| Compound | Symmetry | Method | Result |
|---|---|---|---|
| MgRhCuZn | F-43m | r2SCAN | Fermi-level DOS projected onto Rh 4d orbitals (per eV per Rh atom) 0.53; Fermi-level DOS projected onto Cu 3d orbitals (per eV per Cu atom) 0.12; Fermi-level DOS projected onto Zn 3d orbitals (per eV per Zn atom) 0.011 |
| Pt$_2$ScZn$_2$ | P2$_1$/m | r2SCAN | formation energy from the elements -0.83 eV atom⁻¹ |
| Cl$_2$INbO | C2 | r2SCAN+rVV10 | energy offset between the first and second valence bands 0.12 eV |
| Au$_2$InSb | R-3m | r2SCAN | cell volume per atom 22.9 Å^3/atom |
| Ba$_2$GeO$_4$ | P2$_1$/c | r2SCAN | energy offset between the first and second valence bands 0.00 eV |
| PbCd2Br6 | C2/m | r2SCAN+rVV10 shifted to the HSE06 gap | refractive index n (λ → ∞) 2.07; optical dielectric constant 4.29; n at 589 nm 2.15; long-wavelength refractive-index anisotropy 0.074; refractive-index anisotropy at 589 nm 0.084; constringence 20 |
| CeKSe$_2$ | R-3m | r2SCAN+rVV10 | per-atom electron population of the occupied K(3p) states 6.0; barycentre of the filled part of the K 3p band referenced to the valence band edge E$_v$ -14.33 eV; per-atom electron population of the occupied Ce(5d) states 1.7; per-atom electron population of the occupied Ce(4f) states 1.2; barycentre of the filled part of the Ce 4f band referenced to the valence band edge E$_v$ -0.26 eV; per-atom electron population of the occupied Se(4p) states 4.8 |
| Sc$_2$TiZn | P4/mmm | r2SCAN | ε′(633 nm) -0.82; imaginary part of the dielectric function at 633 nm 16 |